Simulation summary

Calculations on AgAuSn2 in P-6m2 with DFT-PBE yield a density of 9.427 g/cm³, a mean distance to the nearest neighbour of 2.861 Å, a lattice constant a of 4.411 Å, a lattice constant c of 11.34 Å and a mean distance from the Ag site to its 8 nearest neighbours of 2.900 Å.